The (111) face of Pt$_3$Ir$_3$Zr$_2$ [#99] was studied in DFT-r2SCAN, where its surface energy equals 2.6 J/m2.

Within DFT-r2SCAN, the (10-13) surface of NbBeB [P-6m2] is found to have a surface energy of 3.9 J/m2.

The (11$\bar{2}$1) face of Ca$_5$P$_3$ [#193] was studied in r²SCAN+rVV10, where its surface energy equals 0.9 J/m2.

Within DFT-r2SCAN, the (001) surface of Ti4O4N [I4/m] is found to have a surface energy of 1.2 J/m2.

The (10$\bar{1}$4) face of Ir$_2$Ba$_3$O$_9$ [#167] was studied in DFT-r2SCAN, where its surface energy equals 0.7 J/m2.

The (011) surface of LiNd2RuO6 [P21/c] was studied in DFT-r2SCAN, where its surface energy equals 1.1 J/m2.

Within DFT-r2SCAN, the (100) surface of V9InSn2 [P42/mmc] is found to have a surface energy of 1.9 J/m2.

Within DFT-r2SCAN, the (0001) face of AlBeLa$_2$GeSi [#186] is found to have a surface energy of 1.4 J/m2.

Within r²SCAN+U, the (20$\bar{2}$1) face of MnO [#194] (remark: may be polar) is found to have a surface energy of 1.2 J/m2.

The (10-11) surface of ZrO2 [P63/mmc] was studied in DFT-r2SCAN (remark: perhaps lowered by a distortion), where its surface energy equals 0.3 J/m2. Measurements on ZrO2 (monoclinic, P21/c) find a mean surface energy of 2.9 J/m² (surface enthalpy, hydrated surface, averaged over facets, calorimetry on nanoparticles).

The (2$\bar{1}$$\bar{1}$3) face of ReHgCl$_6$ [#148] was studied in r²SCAN+rVV10 (remark: may be polar), where its surface energy equals 0.4 J/m2.

Within r²SCAN+rVV10, the (100) surface of PdTe15O31 [P1] is found to have a surface energy of 0.6 J/m2.